Computed values

KFeO2 (potassium ferrite) (P41212, #92)
functional: r2SCAN+U
density: 3.26 g/cm³
energy above competing phases: 6 meV/atom

InGd2CaN (P4/mmm, #123)
functional: DFT-r2SCAN
energy of formation: -1.04 eV per atom

GdTe (gadolinium monotelluride) (Pm-3m, #221)
functional: DFT-PBE
volume: 27.9 Å³ per atom

Mn4CuGa3 (I4/mmm)
functional: DFT-r2SCAN
energy of formation: -0.16 eV per atom

LiBO2 (lithium metaborate) (Cmc21, #36)
functional: DFT-r2SCAN
energy of formation: -2.49 eV per atom
observed: LiBO2 (P21/c): formation enthalpy -1032.2 kJ/mol (298.15 K)

Ga11Hg7Ge7P25 (P1, #1), gap: HSE06, wavelength: 827, thickness: 500
functional: r2SCAN with independent particles and HSE06's gap, where absorption reaches 1 per μm
photon energy at which absorption reaches 1 per μm: 1.63 eV

TiMnO2F2 (I41md, #109)
functional: r2SCAN+U
net moment: 0.00 μB per atom

Li2SiO3 (lithium metasilicate) (Cmc21, #36), start: r²SCAN
functional: G₀W₀@r2SCAN
least direct gap by G0W0 from r2SCAN: 9.35 eV
excess of the least direct gap over the band gap by G0W0 from r2SCAN: 0.36 eV

CuNa3F4 (R3m, #160)
functional: r2SCAN+rVV10
energy of formation: -2.50 eV per atom

RbBe2(BO3)F2 (RBBF) (R32, #155)
functional: DFT-HSE06
energy of formation: -2.95 eV per atom

AlCdLu (P63mc, #186), spin polarisation off
functional: DFT-r2SCAN
volume: 21.7 Å³ per atom

MnNa2F4 (P-3, #147)
functional: DFT-r2SCAN
volume: 13.5 Å³ per atom

NaFeCl4 (Cmc21)
functional: r2SCAN+U+rVV10
largest atomic moment: 3.96 μB
magnetisation: 0.00 T
lead of parallel spins over the best other order: -123.7 meV per magnetic atom

Rb4TeBr2 (R-3m, #166)
functional: DFT-HSE06
calculated least direct gap: 2.96 eV

beta-copper(I) azide
functional: r2SCAN+rVV10
density: 3.64 g/cm³
energy above competing phases: 570 meV/atom
cohesive energy: 4.09 eV/atom
observed: CuN3 (I41/a): density 3.26 g/cm³

RuMn3 (Cmcm, #63)
functional: DFT-r2SCAN
shear modulus: 59 GPa
Young's modulus: 152 GPa

Ag2Li2SiTe4 (Ccce, #68)
functional: DFT-r2SCAN
density: 4.81 g/cm³
cohesive energy: 2.97 eV/atom

CaRbCs2Cl5 (I4/mcm, #140)
functional: r2SCAN+rVV10
volume: 34.7 Å³ per atom

Ti2LaKO6 (P4/mmm, #123)
functional: DFT-r2SCAN
density: 5.15 g/cm³
cohesive energy: 6.47 eV/atom

RhNb7 (I4/mcm, #140)
functional: DFT-PBE
net moment: 0.00 μB per atom

ZnCr2Se4 (Fd-3m)
functional: r2SCAN fit to orders
magnon bandwidth by the fit to orders: 56 meV
Curie-Weiss temperature by the fit to orders: 193 K
observed: Curie-Weiss temperature 115 K (spinel)

ordered Hf0.5Ti0.5O2 (Cmmm, #65)
functional: r2SCANh
calculated band gap: 3.46 eV
observed: Hf0.5Ti0.5O2 (orthorhombic, Pbcn): optical gap 3.42 eV (film, annealed, indirect allowed transition, XPS Hf:Ti 0.38:0.62, optical absorption)

Cd3LiCsTe4 (R3m, #160)
functional: r2SCAN+rVV10
density: 5.25 g/cm³
energy above competing phases: 46 meV/atom
cohesive energy: 2.60 eV/atom

Na2B2TeO7 (C2/c)
functional: DFT-r2SCAN
volume: 9.5 Å³ per atom